DFT results

## Zr13S24 (space group P-1, triclinic)
r2SCAN results
N(EF): 0.34 per eV per atom

## La8Rh2IrPt (space group P2/m)
r2SCAN results
N(EF): 0.91 per eV per atom

## Ag9Zn2Sn (space group P4/mmm, tetragonal)
r2SCAN results
N(EF): 0.24 per eV per atom

## Ca3Rh2Pd2As4 (space group P-3m1)
r2SCAN results
N(EF): 0.51 per eV per atom